Computed values

1. Y₆As₂PTe₃ in P-1, no. 2, Pᵢ⁰, 36-atom cell, from the pure elements: DFT-r2SCAN defect formation energy 1.59 eV
2. ZrRhAs in F-43m, no. 216, V_Zr⁰, 24-atom cell, from the pure elements: DFT-PBEsol defect formation energy 4.95 eV